NbN [P-6m2, No. 187], substitutional Li on the Nb site, chemical-potential range limited by precipitation of the pure elements or by vacancies forming spontaneously, without other compounds as competing phases by r2SCAN meta-GGA (remark: not checked against measurements) -> Li impurity formation energy in the Nb-rich limit, referenced to bulk Li 2.30 eV, Li impurity formation energy in the N-rich limit, referenced to bulk Li -0.35 eV
aluminum-doped CdTe (F-43m) with a dopant concentration of 2.3×10²⁰ atoms/cm³ (1.56% of the cadmium replaced), ordered neutral dopants, r2SCAN+rVV10 lattice parameters of the pristine host, spin-orbit coupling neglected by LAK on r²SCAN geometries (remark: not checked against measurements) -> Fermi energy above the conduction band edge for jellium doping of the pure host to the same electron density 0.747 eV
bare TiN(100), one impact of a neutral 5 eV Cl atom, incident along the normal, on a line that passes 1.08 Å from N at the top and 1.12 Å from Ti 0.2 Å below the top, slab at 0 K, at the moment of the greatest force on the projectile by PBEsol on r²SCAN geometries (remark: not checked against measurements; one trajectory, not a mean) -> E_pot − E_pot(slab at rest, projectile at ∞) 2.13 eV
pristine InP(110) surface, etch step (*Cl)(*PCl)InCl2 → the surface without it + InCl3(g) (InCl3 leaving; once the site has reacted with 3 Cl2), 1.47 nm² supercell by r²SCAN+rVV10 (remark: not checked against measurements) -> net reaction energy after product desorption 1.67 eV, desorption energy of the product molecule 1.67 eV
bare, unpassivated (001) surface of the C54 polymorph of TiSi2, Cl atom (bonded to Ti of the surface; Cl-surface Ti 2.31 Å; one of 2 alike) of reacted GeCl4 (split into Ge (on Si) and 4 × Cl (on Ti)), surface concentration Γ = 0.64 nm⁻² by r²SCAN ΔSCF on r²SCAN+rVV10 geometries (remark: its lab check passed, but had no case like this; the thin slab distorts; the surface is metastable, as it has a lower form; other products may be lower) -> Cl 2p3/2 binding energy (referenced to the Fermi level, calibrated to one measured line) 198.26 eV
P-doped amorphous SiO2 (PSG) with eight Si atoms for every P atom (simulation cell Si32P4O74), reaction Si-O + CH3OH → Si-OCH3 + H-O of one molecule with one Si-O bond, scissile bond 1.63 Å, one site picked for a low-lying TS, Si reaction center bound to 4 O, departing O bound to 1 P and 1 Si at 155° from the scissile bond by r²SCAN on r²SCAN+rVV10 geometries (remark: the same calculation in r2SCAN+rVV10 missed its lab check on reaction energies; the glass is a bond-switching model) -> energy of reaction from the separated gas molecule and glass, negative when energetically favored -0.03 eV
fluorinated m-HfO2(-111) with 18.3 F/nm², reaction Hf(NMe3)* + NMe3(g) → Hf(NMe3)2* at a top Hf atom (originally bonded to 6 F; already out on the surface, 6.3 Å from its lattice site), on a reconstructed surface, cell area 1.31 nm² by rev-vdW-DF2//r²SCAN+rVV10 (remark: not checked against measurements; includes a rearrangement of the surface; the surface has many rebuilt forms, and lower ones may exist; the surface is metastable, as it has a lower form) -> reaction energy for uptake of the ligand -1.12 eV
an antiparallel bilayer of MgBr2 on SnSe2 in AbC AcB stacking, sites lettered from the bottom, anions in capitals, strained to a common lattice by HSE06 on r²SCAN+rVV10 geometries (remark: not checked against measurements) -> top of the valence band at 0.25 of the distance from Γ to M referred to the vacuum level above -6.452 eV, VBM weight on layer 1 from the bottom 100 %, VBM weight on layer 2 from the bottom 0.00 %, CBM at M vs. vacuum (top surface) -4.965 eV, contribution of layer 1 from the bottom to the conduction band minimum 99 %, contribution of layer 2 from the bottom to the conduction band minimum 1 %